Computed values

| Formula | Symmetry | Theory | Remark | Result |
|---|---|---|---|---|
| K2Cs2SSe | P4mm, tetragonal | r2SCAN meta-GGA | doubtful | hole effective mass mh* harmonically averaged over directions 2.164 mₑ |
| CaMn2O8 | P-3m1 | optB86b-vdW+U | doubtful | hole effective mass mh* harmonically averaged over directions 2.781 mₑ |
| Zr4Pt4PbGeSn2 | Cm, monoclinic | DFT (PBEsol) | - | hole effective mass mh* harmonically averaged over directions 0.415 mₑ; VRH shear modulus G 65.00 GPa; Young's modulus E in the Hill approximation 169.9 GPa; maximum zone-centre vibrational frequency of the computational cell 230.3 cm-1; E_mix (ref. Zr2Pt2GeSn and Zr2Pt2PbSn, both R3m) 3.020 meV per atom; Voigt-Reuss-Hill Poisson ratio ν_VRH 0.307 |
| TiIrZnAl | F-43m | DFT (PBEsol) | - | hole effective mass mh* harmonically averaged over directions 0.655 mₑ; VRH shear modulus G 49.54 GPa; Young's modulus E in the Hill approximation 136.4 GPa; elastic stiffness coefficient c11 198.3 GPa; elastic stiffness coefficient c12 177.0 GPa |
| NaBaLaCl6 | P3, trigonal | WC | doubtful | hole effective mass mh* harmonically averaged over directions 1.028 mₑ |
| AuRhO2 | P63/mmc | r2SCAN meta-GGA | doubtful | hole effective mass mh* harmonically averaged over directions 4.182 mₑ |
| BaSrCa2S8 | P2, monoclinic | r²SCAN+rVV10 | - | hole effective mass mh* harmonically averaged over directions 0.662 mₑ; E_mix (ref. SrCaS4 and BaCaS4, both P2/c) 3.881 meV per atom |
| Cd5BeS4Se2 | Pmm2, orthorhombic | BEEF-vdW | - | hole effective mass mh* harmonically averaged over directions 0.321 mₑ |
| Ba2Nb2O7 | C2/m, monoclinic | DFT-LDA | - | hole effective mass mh* harmonically averaged over directions 2.440 mₑ |
| Ag2GaAlO4 | P-6m2, hexagonal | DFT (PBEsol) | doubtful: two programs disagree under PBEsol | hole effective mass mh* harmonically averaged over directions 1.176 mₑ |
| CaGaAlS4 | Cmcm, orthorhombic | TM | doubtful: the cell isn't fully relaxed | hole effective mass mh* harmonically averaged over directions 1.407 mₑ |
| Rb4AuBr3 | Cmmm | DFT (PBEsol) | doubtful | hole effective mass mh* harmonically averaged over directions 3.904 mₑ |
| ScPbIO6 | P312, trigonal | DFT (PBEsol) | - | hole effective mass mh* harmonically averaged over directions 0.640 mₑ; VRH shear modulus G 37.30 GPa; Young's modulus E in the Hill approximation 98.60 GPa; elastic stiffness coefficient c11 187.6 GPa; elastic stiffness coefficient c12 106.3 GPa |
| Mg3CdO4 | P-6m2, hexagonal | BEEF-vdW | - | hole effective mass mh* harmonically averaged over directions 1.066 mₑ; VRH shear modulus G 41.91 GPa; Young's modulus E in the Hill approximation 111.9 GPa; elastic stiffness coefficient c11 156.0 GPa; elastic stiffness coefficient c12 112.5 GPa |
| Al2Ga2GeSb2Te | C2, monoclinic | r²SCAN+D3(BJ) | - | hole effective mass mh* harmonically averaged over directions 0.244 mₑ; E_mix (ref. Ga4GeSb2Te and Al4GeSb2Te, both I-42m) 2.110 meV per atom |
| Y4S3O4 | Amm2 | r2SCAN meta-GGA | - | hole effective mass mh* harmonically averaged over directions 0.896 mₑ |
| Cu2SiSe3 | Cmc21 | DFT (PBEsol) | - | hole effective mass mh* harmonically averaged over directions 0.597 mₑ; VRH shear modulus G 30.86 GPa; Young's modulus E in the Hill approximation 81.47 GPa; Voigt-Reuss-Hill Poisson ratio ν_VRH 0.320; polycrystalline longitudinal elastic wave velocity vl 4.663 km s⁻¹; polycrystalline transverse sound velocity 2.400 km s⁻¹ |
| Rb4ZnAs2 | R-3m | DFT (PBEsol) | - | hole effective mass mh* harmonically averaged over directions 1.725 mₑ; VRH shear modulus G 6.85 GPa; Young's modulus E in the Hill approximation 17.79 GPa; elastic stiffness coefficient c11 25.95 GPa; elastic stiffness coefficient c12 9.37 GPa |
| Ca4SnTe5 | I4/mmm, tetragonal | DFT (PBEsol) | - | hole effective mass mh* harmonically averaged over directions 0.096 mₑ |
| Pb4Hg2Se2TeS3 | C2 | WC | - | hole effective mass mh* harmonically averaged over directions 0.634 mₑ |
| CaGeF6 | Fm-3m, cubic | TM | doubtful | hole effective mass mh* harmonically averaged over directions 4.470 mₑ |
| Sc3InAl2N6 | P3m1, trigonal | r²SCAN+SOC | - | hole effective mass mh* harmonically averaged over directions 0.557 mₑ |
| NaHBrI | Pm | DFT (PBEsol) | doubtful | hole effective mass mh* harmonically averaged over directions 1.015 mₑ |
| SrMg5P4 | P-3m1 | DFT-LDA | - | hole effective mass mh* harmonically averaged over directions 0.306 mₑ |